Computed values

- clean TiN(100), surface Ti atom (bonded to 5 N, and to 2 C of the adsorbate; 0.1 Å below the adsorbate-free surface's top heavy atom) beside intact adsorbed thiophene, coverage 0.86 per nm²: PBEsol ΔSCF on r2SCAN+rVV10 geometries (remark: its lab check passed, but had no case like this) ΔEB(Ti 2p3/2) relative to the substrate line 0.11 eV